intermetallic NbRuSn in No. 189 by r2SCAN meta-GGA → imaginary part of the interband dielectric function at 0.5 eV 12, imaginary part of the interband dielectric function at 0.75 eV 29, imaginary part of the interband dielectric function at 1 eV 16, imaginary part of the interband dielectric function at 1.25 eV 26, imaginary part of the interband dielectric function at 1.5 eV 32, imaginary part of the interband dielectric function at 2 eV 30